Calculated properties

half-Heusler PtScSn
functional: isotropic Eliashberg theory in r²SCAN
superconducting Tc within the isotropic approximation to Eliashberg theory: 0.5 K

vacancy-ordered double perovskite Br₆Cs₂Te (Fm-3m, #225)
functional: r²SCAN+rVV10
net magnetic moment μ: 0.0 μ_B/atom

orthorhombic F₃P (Pnma, #62)
functional: HSEsol
mean atomic volume: 24 Å³/atom

orthorhombic magnesium cadmium antimonide (MgCdSb₂) (P2₁2₁2₁, #19), temperature: 300, bands: hse06, carriers: electrons, doping: 19
functional: phonons at Γ and the response to a field (r²SCAN+rVV10)
static dielectric constant used in AMSET: 22.5
effective polar optical phonon energy ħω_po: 15 meV